Simulation summary

Crystal, Symmetry, System, Method, Remark, Result
GaBiO3, "Pmc2_1, no. 26", -, HISS+SOC, -, calculated widest gap near the Fermi level 3.897 eV; calculated gap between filled and empty levels 3.897 eV
Ge7S2Se2Te3, "Cm, no. 8", "neutral selenium vacancy defect (Vac_Se) (site 1 of 2), 56-atom cell, chemical potentials of the pure elements", PBEsol, -, formation energy 2.43 eV
Al4Ga3Ba, "P4/mmm, no. 123", "neutral hydrogen interstitial (H_i), cell size N_atoms = 32", PBEsol, -, density of states within about 0.4 eV of the Fermi level 0.247 states/eV per atom
V2Se3, -, "neutral selenium vacancy defect (Va_Se) (site 1 of 3) in a sheet, 30-atom supercell, V-rich conditions", r2SCAN, -, formation energy 1.88 eV
Zn7Cu2La3, "C2/m, no. 12", "gold-on-copper substitution (Au_Cu), on 1 of 6 sublattice sites", PBEsol, -, substitution energy -0.70 eV
Ti3Nb2Ru5, P-1, "Zr substituting for Nb, 1 in 6", PBEsol, -, density of states within about 0.4 eV of the Fermi level 0.601 states/eV per atom
ordered BaInAs0.25P0.75, "Pm, no. 6", -, LDA, -, density of states within about 0.4 eV of the Fermi level 0.216 states/eV per atom
MnRh2Ga, Fm-3m, "(110) surface, 10.6 Å film", PBEsol, -, work function 4.70 eV
Ga4In2Te3S3, "Cm, no. 8", "2D sheet, N = 2 layers", r2SCAN+D3(BJ), -, hole mass (harmonic mean over directions) 0.284 m_e
Ga2Se2Te, "I4_1md, no. 109", "chlorine-on-selenium substitution (Cl_Se), on 1 of 12 sublattice sites", PBEsol+D3(BJ), doubtful: it includes the strain energy of another functional's geometry, substitution energy 0.52 eV
gamma-indium monoselenide, "R3m, no. 160", "2D sheet, 1 layer thick", r2SCAN+D3(BJ), -, mean electron effective mass 0.20 m_e
Y3AsS2, "P-3m1, no. 164", "(11-20)-oriented surface, 3.9 Å thick layer", HSE06, -, calculated band gap 0.00 eV
Pd3Se, Cmcm, "(100) surface, 7.7 Å film", HSE06, -, calculated band gap 0.00 eV
Zn5CdSe3Te3, "Cm, no. 8", -, rSCAN, -, calculated widest gap near the Fermi level 1.416 eV; calculated gap between filled and empty levels 1.416 eV
MgYPd4Sn2, R-3m, -, MACE-MPA-0 (machine-learned potential), -, lowest optical phonon at the zone centre (negative if imaginary) 57.43 cm⁻¹
palladium sulfate (PdSO4), "C2/c, no. 15", "hydrogen-on-oxygen substitution (H_O) (site 2 of 2), on 1 of 32 sublattice sites", HSE06, doubtful: it includes the strain energy of another functional's geometry, substitution energy 2.89 eV
V2CaO5, "Pmmn, no. 59", "antimony-on-calcium substitution (Sb_Ca), on 1 of 4 sublattice sites", HSE06, "doubtful: the run may have ended in a false, metastable or unconverged electronic or spin state", calculated widest gap near the Fermi level 2.420 eV; calculated gap between filled and empty levels 0.000 eV; net spin moment of the cell 0.000 μB
1T-niobium disulfide, "P-3m1, no. 164", "platinum-on-niobium substitution (Pt_Nb), on 1 of 9 sublattice sites", LDA, doubtful: it includes the strain energy of another functional's geometry, substitution energy 2.93 eV
chalcopyrite silver indium sulfide, -, -, LDA, -, calculated gap between filled and empty levels 0.136 eV
ytterbium arsenide (YbAs), "Fm-3m, no. 225", "lanthanum-on-ytterbium substitution (La_Yb), on 1 of 16 sublattice sites", HSE12s, -, density of states within about 0.4 eV of the Fermi level 0.904 states/eV per atom
Mn2BaPAs, "I4mm, no. 107", "germanium-on-arsenic substitution (Ge_As), on 1 of 5 sublattice sites", HSEsol, -, net spin moment of the cell 40.36 μB; largest spin moment on one atom 3.909 μB
Cu4Pd5W, "P4/mmm, no. 123", "(110)-oriented surface, 3.9 Å thick layer", r2SCAN, -, work function 4.87 eV
Sn2Ir2Ca, "P4/nmm, no. 129", "neutral tin-on-iridium antisite defect (Sn_Ir) (5-fold site), 30-atom cell, chemical potentials of the pure elements", r2SCAN, -, formation energy 1.44 eV
In2S2Se, -, "neutral Se vacancy in a sheet, 35-atom cell", HSE06, -, work function 5.07 eV